{"compound": "Ru", "space_group": "P6_3/mmc, No. 194", "system": "decohesion at a (0001) layer of tantalum atoms substituting for ruthenium, Ta areal density 5.26 nm⁻², i.e. 1 per 3 in-plane primitive cells, uncharged cell, interlayer spacing 2.13 Å at the cut", "method": "RPBE on rescaled r2SCAN geometries", "remark": "not checked against measurements", "Griffith work of fracture after relaxation (both fracture surfaces together) [J/m2]": 4.69}
{"compound": "Mo", "space_group": "Im-3m, No. 229", "system": "decohesion at a (100) layer of cadmium atoms substituting for molybdenum, Cd areal density 2.52 nm⁻², i.e. 1 per 4 in-plane primitive cells, uncharged cell, interlayer spacing 1.58 Å at the cut", "method": "PBEsol on rescaled r2SCAN geometries", "remark": "not checked against measurements; may be of another magnetic state", "Griffith work of fracture after relaxation (both fracture surfaces together) [J/m2]": 5.81}